the reaction MoCp2(NH)* → MoCp(NH)* + (Cp)* on Mo/N-terminated β-Mo2N(001) was studied in harmonic transition-state theory on r2SCAN+rVV10//rev-vdW-DF2 (remark: the same calculation in rev-vdW-DF2 missed its lab check on barriers; the program warned about an electronic state; the barrier may be far too high, as the path may not begin at the reactant's lowest pose), where its log10 of the forward rate coefficient in s⁻¹ at 200 °C equals 7.3, its log10 of the forward rate coefficient in s⁻¹ at 300 °C equals 8.5 and its log10 of the forward rate coefficient in s⁻¹ at 400 °C equals 9.4.